We ran ωB97M-V/SMD//B3LYP-D4 with no outer waters on C<sub>4</sub>H<sub>4</sub>O<sub>5</sub>²⁻(aq) (singlet, protonated at alcohol O; ligand, in any protonation state: L-malate) and found that its q<sub>IAO</sub>(most negative donor atom) is -0.79 e and its highest IAO charge on any H atom is 0.385 e.
When C<sub>2</sub>H<sub>4</sub>N<sub>3</sub>⁺ dissolved in water (singlet, protonated at ring N ×2; ligand, in any protonation state: 1,2,4-triazole) is calculated with ωB97M-V/SMD//B3LYP-D4 with no outer waters, the q<sub>IAO</sub>(most negative donor atom) is -0.33 e and the highest IAO charge on any H atom is 0.406 e.
When aqueous C3H4NS⁺ (singlet; ligand, in any protonation state: thiazole) is calculated with ωB97M-V/SMD//B3LYP-D4 with no outer waters, the q<sub>IAO</sub>(most negative donor atom) is -0.27 e and the highest IAO charge on any H atom is 0.403 e.
We ran ωB97M-V/SMD//B3LYP-D4 with no outer waters on the aqueous species C<sub>3</sub>H<sub>4</sub>N<sub>2</sub> (singlet, protonated at ring N; ligand, in any protonation state: imidazole) and found that its q<sub>IAO</sub>(most negative donor atom) is -0.49 e and its highest IAO charge on any H atom is 0.364 e.
We ran ωB97M-V/SMD//B3LYP-D4 with no outer waters on C<sub>10</sub>H<sub>17</sub>N<sub>2</sub>O<sub>8</sub>⁺ dissolved in water (singlet, protonated at amine N ×2 and carboxyl O ×3; ligand, in any protonation state: ethylenediaminetetraacetate) and found that its q<sub>IAO</sub>(most negative donor atom) is -0.72 e and its highest IAO charge on any H atom is 0.442 e.
We ran ωB97M-V/SMD//B3LYP-D4 with no outer waters on C<sub>3</sub>H<sub>6</sub>NO<sub>2</sub>⁻ in aqueous solution (singlet; ligand, in any protonation state: β-alaninate) and found that its q<sub>IAO</sub>(most negative donor atom) is -0.79 e and its highest IAO charge on any H atom is 0.297 e.
We ran ωB97M-V/SMD//B3LYP-D4 with no outer waters on C<sub>4</sub>H<sub>2</sub>O<sub>4</sub>²⁻(aq) (singlet; ligand, in any protonation state: maleate) and found that its q<sub>IAO</sub>(most negative donor atom) is -0.79 e.
When aqueous C10H18N2O8²⁺ (singlet, protonated at amine N ×2 and carboxyl O ×4; ligand, in any protonation state: ethylenediaminetetraacetate) is calculated with ωB97M-V/SMD//B3LYP-D4 with no outer waters, the q<sub>IAO</sub>(most negative donor atom) is -0.57 e and the highest IAO charge on any H atom is 0.444 e.